When one HF molecule in amorphous GeS2 (at one cell's lowest site, centred 2.52 Å from the nearest atom of the undisturbed glass, closest contact H to S 1.92 Å, at rest) is calculated with r2SCAN+rVV10 (remark: a learned potential made the glass), the QTAIM charge of the molecule is -0.11 e, the molecular bond distance d_mol is 0.993 Å, the maximum atomic displacement of the glass is 0.36 Å and the ΔE_strain of the amorphous host is 0.08 eV.